Computed values

When tetragonal ZnHgMg2S4 (I-42m) is calculated with WC, the calculated E_gap is 1.7 eV.
We ran DFT-LDA on triclinic C6H10ClNPbS2 (P-1) and found that its calculated E_gap is 3.0 eV.
We ran WC on trigonal AlGa2As2Sb (P3m1) and found that its calculated E_gap is 0.0 eV.
When monoclinic GaCa2Se4 (P2_1/c) is calculated with DD-r2SCANH, the calculated E_gap is 2.3 eV.
We ran DFT (PBEsol) on trigonal Mo3VS7Se (P3m1) (lattice fixed to that of VSn3S7Se) and found that its calculated E_gap is 0.0 eV.
We ran rev-vdW-DF2 on monoclinic Ti4S5Te3 (Pm) and found that its calculated E_gap is 0.0 eV.
When tetragonal ZnSnPb2Te4 (P4/mmm) (P = 4 GPa) is calculated with r2SCAN meta-GGA, the calculated E_gap is 0.0 eV.
Experimentally, LiGaSe2 (Pna21) has a band gap of 3.57 eV. When orthorhombic lithium gallium selenide (Pccm) (ordering with Pccm symmetry, 50% of pairs unlike) is calculated with rev-vdW-DF2, the calculated E_gap is 1.3 eV.
When tetragonal RuCuCe2Si2 (P-4m2) is calculated with mBEEF, the calculated E_gap is 0.0 eV.
When tetragonal Pd6SbTe2 (I4mm) (P = 2.5 GPa) is calculated with HSE06 hybrid DFT, the calculated E_gap is 0.0 eV.
Experimentally, MgSnO3 (phase not stated) has an optical gap of 3.38 eV (film, direct allowed, spray-deposited from 1:1 Mg:Sn solution, annealed at 500 C, Tauc plot). When orthorhombic magnesium metastannate (Cmcm) is calculated with TPSS, the calculated E_gap is 2.2 eV.
We ran r2SCAN meta-GGA on KRuBi2O6 (R3) (-1.2% biaxial strain in the (0001) plane) and found that its calculated E_gap is 0.0 eV.
We ran DSH on tetragonal Al4GaSb2As3 (I-4m2) and found that its calculated E_gap is 1.5 eV.
When hexagonal Sn3Ti5 (P6_3/mcm) is calculated with DFT-LDA, the calculated E_gap is 0.0 eV.
We ran HSE06 hybrid DFT on triclinic GaKBr6 (P1) and found that its calculated E_gap is 3.4 eV.
When orthorhombic manganese ditelluride (Pnnm) is calculated with r2SCAN meta-GGA, the calculated E_gap is 0.0 eV.
We ran TASK on rhombohedral ZnCa4Se5 (R-3m) and found that its calculated E_gap is 3.3 eV.
We ran r2SCAN meta-GGA on KScSeTe (R3m) and found that its calculated E_gap is 1.2 eV.
When rhombohedral Li3Na2RbP2 (R-3m) is calculated with HSE06 hybrid DFT, the calculated E_gap is 1.6 eV.
We ran sX-LDA on C18H14O2S2 (P-1) and found that its calculated E_gap is 1.0 eV.
We ran DFT (PBEsol) on tetragonal TiHfPb2O6 (P4/mmm) (ordering with P4/mmm symmetry, 67% of pairs unlike) and found that its calculated E_gap is 2.2 eV.
When cubic MnMg6O8 (Fm-3m) is calculated with BEEF-vdW, the calculated E_gap is 2.5 eV.
When orthorhombic VKHFI2 (Pmmm) is calculated with DFT (PBEsol), the calculated E_gap is 0.0 eV.
We ran PBEsol+SOC on KUCuS3 (Cmcm) (+1.5% uniaxial strain along [001], other dimensions held) and found that its calculated E_gap is 0.0 eV.